{"compound": "BeBaSe₂", "space_group": "C2/c", "method": "GGA-PBE", "calculated density [g/cm3]": 4.87, "formation energy ΔE_cp relative to the most competing phases [meV atom⁻¹]": 66, "E_coh [eV atom⁻¹]": 4.09}
{"compound": "W₃VC₃", "space_group": "P6₃mc", "system": "without spin polarization", "method": "r²SCAN", "E_form [eV atom⁻¹]": -0.14}